Simulation summary

rutile SnO2 (P42/mnm), complex of Sn-site Al and Sn-site Nb, charge +1, spin 1/2, about Cs symmetry, nucleus: Sn with 6 O at 2.05 to 2.10 Å, 4.63 Å from the atom with the most spin, mean of 2 alike / PBEsol on HSE06 geometries (remark: the isotropic part lacks core polarization) / isotropic component of the tin-119 hyperfine tensor 43.6 MHz / axial component b of the tin-119 hyperfine tensor (A∥ = A_iso + 2b) -0.39 MHz
initially bare GaN(10-10), after adsorbing 1.0 HBr per nm², 0.99 nm² cell / r2SCAN+rVV10 / Q_Bader (mean) of added Br bound to 1 Ga -0.58 e / mean length of the Br-Ga bonds formed by added Br with Ga coordination number 1 2.314 Å
V2AlC (P63/mmc), Cl trapped at a vacancy of V, 3-fold V-coordinated Cl, one Al transferred from the Al to the V sublattice, relative to the defect-free host, chemical potentials from gaseous Cl2 and pure V / r2SCAN+rVV10 on rescaled r2SCAN geometries (remark: not checked against measurements) / heat of solution without zero-point correction 3.33 eV / solution energy including r2SCAN zero-point energy 3.37 eV
α-cristobalite SiO2(101) with 4.9 single silanols per nm², surface O atom (bonded to Si, and to Zn of the adsorbate; 0.4 Å below the adsorbate-free surface's top heavy atom) beside the adsorbed product of the step O-ZnCl* + Sb(SiMe3)3 → O-Zn(Sb(SiMe3)2)* + SiMe3Cl (earlier: ZnCl2 binds at O-H and loses Cl as HCl), coverage 0.61 per nm² / PBEsol ΔSCF on r2SCAN+rVV10 geometries (remark: its lab check passed, but had no case like this; the product may have lower forms; less sure, as electrons probably drifted into a level that the hole pulls down) / O 1s core ionization energy (relative to the vacuum level of the surface with no adsorbate, calibrated using one experimental peak) 536.31 eV / XPS chemical shift of O 1s from the substrate component -1.63 eV